Computed values

When a W atom (in F4W; bonded to 4 F, and to Ru of the surface) of the adsorbed product of the step WF5* → WF4* + F* (earlier: WF6 dissociates at its bond to F) on bare Ru(0001) (coverage 0.99 per nm²) is calculated with r2SCAN ΔSCF on r2SCAN+rVV10 geometries (remark: its lab check passed, but had no case like this; its calibration, in a metal, may not carry over; the product may have lower forms; less sure for a transition metal in a compound), the core-level W 4f7/2 binding energy (from the Fermi level, calibrated to one measured line) is 33.71 eV.
When the reaction CH3CO* → CH3C* + O* on Ir(211) is calculated with harmonic transition-state theory on RPBE//rev-vdW-DF2, the log10 of the forward rate constant in s⁻¹ (200 °C) is -4.3, the log10 of the forward rate constant in s⁻¹ (300 °C) is -1.4, the log10 of the forward rate constant in s⁻¹ (400 °C) is 0.6 and the log10 of the backward rate constant in s⁻¹ (300 °C, per site at unit coverages) is -2.7.
We ran r2SCAN+rVV10//rev-vdW-DF2 on the reaction NiCp(NO)(g) + AlI3(g) + 9/2 H2(g) → NiAl(s) + CpH(g) + NH3(g) + H2O(g) + 3 HI(g) (remark: this method missed its lab check, putting depositions too far uphill) and found that its electronic reaction energy is -2.13 eV, its reaction free energy with each gas at 1 bar (200 °C) is -1.64 eV, its reaction free energy with each gas at 1 bar (300 °C) is -1.64 eV and its reaction free energy with each gas at 1 bar (400 °C) is -1.62 eV.
When the surface step WF* + H* → W* + HF* on a W(110) surface is calculated with harmonic transition-state theory on optB88-vdW//rev-vdW-DF2 (remark: the same calculation in rev-vdW-DF2 missed its lab check on barriers; probably too high; only an estimate, as no saddle converged), the log10 of the forward rate constant in s⁻¹ (200 °C, per site at unit coverages) is -10.9, the log10 of the forward rate constant in s⁻¹ (300 °C, per site at unit coverages) is -6.2, the log10 of the forward rate constant in s⁻¹ (400 °C, per site at unit coverages) is -2.9 and the log10 of the backward rate constant in s⁻¹ (300 °C, per site at unit coverages) is 12.9.
When an O atom (bonded to 2 Ga and 2 Zn at 1.88 to 2.23 Å) in amorphous In-Ga-Zn-O (In:Ga:Zn = 2:1:1) (non-defective cell, melt-quench realization 1) is calculated with LAK on r2SCAN geometries (remark: such values missed their lab check; a learned potential made the glass), the quadrupole coupling C_Q of ¹⁷O is 1.70 MHz.
We ran r2SCAN+rVV10 with HSE06 band edges on H on S's site in 3R-MoS2 (space group R3m) (on the 3a site with 3 Mo neighbours at a mean 2.40 Å, in the growth that favours it most, with chemical potentials relative to the elements of -0.71 eV for H and -1.49 eV for S) (remark: an unsure finite-size correction; not checked against measurements) and found that its formation energy with Fermi level at valence band top (charge -3) is 6.42 eV.
When niobium monosulfide (space group P6̄m2, hexagonal) is calculated with r2SCAN + spin-orbit coupling (remark: not checked against measurements), the ballistic conductance per area (across the (0001) plane) is 1.07 ×10¹⁵ S/m², the ballistic conductance per area (across the (10-10) plane) is 0.811 ×10¹⁵ S/m², the ballistic conductance per area (across the (11-20) plane) is 0.815 ×10¹⁵ S/m², the ballistic conductance per area (across the (10-11) plane) is 0.939 ×10¹⁵ S/m² and the ballistic conductance per area (mean over all planes) is 0.908 ×10¹⁵ S/m².
We ran transition-state theory on HSE06-D3(BJ)//r2SCAN+rVV10 on the reaction [C2H3O2]* + WF6 → F* + [C2H3O2]WF5 at a full inhibitor layer of acetic acid (bound by AcOH + NH2* → C2H3O2* + NH3; 4.3 per nm²) on amorphous Si₃N₄ with 4.3×10¹⁴ cm⁻² NH₂ and 4.3×10¹⁴ cm⁻² NH (at a gas pressure of 10 Pa, in a 1.16 nm² simulation cell) (remark: not checked against measurements; a higher saddle may lie on the way; from a constrained structure, not a true saddle; its edge-sharing tetrahedra may be unusually reactive; one patch of a glass that a learned potential made; the by-product is still bonded; the slab has a lower form; with estimated vibrations) and found that its log10 of the net rate per site in s⁻¹, ignoring competing reactions (250 °C) is -10.7, its log10 of the net rate per site in s⁻¹, ignoring competing reactions (400 °C) is -8.4 and its log10 of the net rate per site in s⁻¹, ignoring competing reactions (550 °C) is -6.9.
We ran ωB97M-V//r2SCAN+rVV10 on the reaction Zr* + 4 F* + 3 Hacac(g) → Zr vacancy + ZrF(acac)3(g) + 3 HF(g) at a top Zr atom (originally bonded to already come out onto the surface, 6.4 Å from its site, and has 6 F) on ZrO₂(1̄11) (monoclinic, fluorinated surface, 18.0 F/nm²) (reconstructed surface, 1.33 nm² cell) (remark: r2SCAN+rVV10 missed its lab check on which materials etch; the surface has many rebuilt forms, and lower ones may exist; the surface is metastable, as it has a lower form) and found that its overall reaction energy per atom removed is 2.12 eV.
We ran r2SCAN on N on O's site in amorphous In-Ga-Zn oxide (In:Ga:Zn = 4:1:1) (mean over sites) (remark: a learned potential made the glass; not checked against measurements, and a related check on crystals missed; the sites that gave a value needn't be typical) and found that its reaction energy of filling the O vacancy (negative if favourable) (from ½N2, charge +2 when empty and -1 when filled, Fermi level at the conduction band minimum) is 2.11 eV.
When gaseous Ga(acac)3 (name: tris(acetylacetonato)gallium) is calculated with ωB97X-D3(BJ), the Hirshfeld charge on the Ga atom is 0.53 e and the Hirshfeld charge on each acetylacetonato ligand is -0.18 e.
We ran rev-vdW-DF2//r2SCAN+rVV10 on the removal of one surface atom as H2O(g) on reconstructed fluorinated rutile TiO₂(110) surface with terminal and bridging F, after adsorption of 3.5 HF/nm² (A = 1.15 nm² per surface cell) (remark: not checked against measurements; a rebuilt layer, which a real surface needn't reach; an upper bound; sensitive to the slab's thickness) and found that its removal energy (at the easiest site found, with any ligands taken from the surface) is 1.15 eV.